Compound	Symmetry	Case	Method	Result
C<sub>6</sub>H<sub>6</sub>S<sub>6</sub>	P2<sub>1</sub>/c	at 3 GPa	HSE06+D3	d<sub>max</sub> from C to its first coordination shell 1.094 Å; relative volume variation -15.79 %
C<sub>8</sub>H<sub>12</sub>N<sub>4</sub>	P-1	+2.4% uniaxial strain along [001]	HSE06+D3	d<sub>max</sub> from C to its first coordination shell 1.528 Å
C6Cl6	P21/c	+1% biaxial strain in the (100) plane	HSE06+D3	d<sub>max</sub> from C to its first coordination shell 1.397 Å; lattice strain Δd/d<sub>0</sub> of the (100) planes -0.883 %
CI<sub>3</sub>F	Pnma	at 4.5 GPa	r²SCAN+D3(BJ)	d<sub>max</sub> from C to its first coordination shell 1.358 Å; relative volume variation -20.05 %
C<sub>6</sub>F<sub>4</sub>I<sub>2</sub>	P2<sub>1</sub>/c	at 1.5 GPa	HSE06+D3	d<sub>max</sub> from C to its first coordination shell 1.383 Å; relative volume variation -12.27 %
C<sub>32</sub>H<sub>16</sub>O<sub>6</sub>	P2<sub>1</sub>/c	at 3 GPa	r²SCAN+D3(BJ)	d<sub>max</sub> from C to its first coordination shell 1.466 Å; relative volume variation -13.12 %
Ta2Nb2C5	Cm	-2.4% biaxial strain in the (001) plane	r²SCAN	d<sub>max</sub> from C to its first coordination shell 2.355 Å; lattice strain Δd/d<sub>0</sub> of the (001) planes 1.638 %
C<sub>30</sub>H<sub>18</sub>	P2<sub>1</sub>/c	at 2 GPa	HSE06+D3	d<sub>max</sub> from C to its first coordination shell 1.454 Å; relative volume variation -10.48 %
C8H20AsLiO4	C2/c	at 12 GPa	r²SCAN+D3(BJ)	d<sub>max</sub> from C to its first coordination shell 1.095 Å; relative volume variation -30.81 %
C<sub>8</sub>H<sub>12</sub>S<sub>4</sub>	P-1	at 4.5 GPa	HSE06+D3	d<sub>max</sub> from C to its first coordination shell 1.605 Å; relative volume variation -21.47 %
C<sub>4</sub>H<sub>5</sub>N<sub>3</sub>O<sub>2</sub>	P1	-	HSE06+D3	d<sub>max</sub> from C to its first coordination shell 1.412 Å
Ge<sub>3</sub>Si<sub>2</sub>C	Cm	+2% biaxial strain in the (001) plane	r²SCAN	d<sub>max</sub> from C to its first coordination shell 2.090 Å; lattice strain Δd/d<sub>0</sub> of the (001) planes -1.081 %
α-CF4	C2/c	at 2 GPa	HSE06+D3	d<sub>max</sub> from C to its first coordination shell 1.324 Å; relative volume variation -15.47 %
CIF3	Cmc21	-1.5% biaxial strain in the (010) plane	HSE06+D3	d<sub>max</sub> from C to its first coordination shell 1.335 Å; lattice strain Δd/d<sub>0</sub> of the (010) planes 0.238 %
monoclinic benzene (C<sub>6</sub>H<sub>6</sub>)	-	at 2 GPa	HSE06+D3	d<sub>max</sub> from C to its first coordination shell 1.082 Å
C<sub>10</sub>H<sub>4</sub>Cl<sub>4</sub>N<sub>2</sub>O<sub>2</sub>	C2/c	at 1.5 GPa	r²SCAN+D3(BJ)	d<sub>max</sub> from C to its first coordination shell 1.465 Å; relative volume variation -8.889 %
C<sub>14</sub>H<sub>10</sub>N<sub>2</sub>	P2<sub>1</sub>/c	at 0.5 GPa	r²SCAN+D3(BJ)	d<sub>max</sub> from C to its first coordination shell 1.435 Å; relative volume variation -3.287 %
Hf<sub>3</sub>NbCN<sub>3</sub>	Amm2	-1.5% biaxial strain in the (001) plane	r²SCAN	d<sub>max</sub> from C to its first coordination shell 2.225 Å; lattice strain Δd/d<sub>0</sub> of the (001) planes 0.655 %
C14H8S6	P21/c	at 3 GPa	r²SCAN+D3(BJ)	d<sub>max</sub> from C to its first coordination shell 1.431 Å; relative volume variation -13.26 %
C<sub>12</sub>H<sub>16</sub>CdN<sub>2</sub>O<sub>8</sub>	C2/m	at 6 GPa	r²SCAN+D3(BJ)	d<sub>max</sub> from C to its first coordination shell 1.477 Å; relative volume variation -16.71 %
C<sub>18</sub>H<sub>12</sub>F<sub>4</sub>	P-1	-2% uniaxial strain along [010]	HSE06+D3	d<sub>max</sub> from C to its first coordination shell 1.448 Å; mean strain normal to the load axis 1.028 %
Si5Ge6C	Pm	at 3 GPa	r²SCAN	d<sub>max</sub> from C to its first coordination shell 2.202 Å; relative volume variation -3.082 %
monoclinic Ag<sub>2</sub>CO<sub>3</sub>	-	-1.5% uniaxial strain along [100]	r²SCAN	d<sub>max</sub> from C to its first coordination shell 1.302 Å; mean strain normal to the load axis 0.349 %
C4H5F3O3	P-1	at 1.5 GPa	HSE06+D3	d<sub>max</sub> from C to its first coordination shell 1.537 Å; relative volume variation -8.137 %
W2Si3C5	Imm2	-3% uniaxial strain along [010]	r²SCAN	d<sub>max</sub> from C to its first coordination shell 2.150 Å; mean strain normal to the load axis 0.836 %
C<sub>4</sub>H<sub>8</sub>N<sub>10</sub>O<sub>8</sub>	P-1	-	r²SCAN+D3(BJ)	d<sub>max</sub> from C to its first coordination shell 1.444 Å
CF<sub>5</sub>NS<sub>2</sub>	P-1	+1% biaxial strain in the (100) plane	HSE06+D3	d<sub>max</sub> from C to its first coordination shell 1.216 Å
C<sub>24</sub>H<sub>12</sub>B<sub>2</sub>N<sub>4</sub>S<sub>4</sub>	P-1	-	r²SCAN+D3(BJ)	d<sub>max</sub> from C to its first coordination shell 1.433 Å
Ti<sub>3</sub>C<sub>2</sub>N	Immm	at 6 GPa	r²SCAN	d<sub>max</sub> from C to its first coordination shell 2.139 Å; relative volume variation -2.077 %
C<sub>12</sub>H<sub>7</sub>NO<sub>3</sub>	P-1	at 2 GPa	HSE06+D3	d<sub>max</sub> from C to its first coordination shell 1.441 Å; relative volume variation -10.89 %
C<sub>6</sub>H<sub>4</sub>N<sub>2</sub>Se	P2<sub>1</sub>/c	-	r²SCAN+D3(BJ)	d<sub>max</sub> from C to its first coordination shell 1.389 Å
C<sub>6</sub>H<sub>6</sub>In<sub>2</sub>F<sub>2</sub>O<sub>4</sub>	P-1	at 1 GPa	r²SCAN+D3(BJ)	d<sub>max</sub> from C to its first coordination shell 1.396 Å; relative volume variation -4.339 %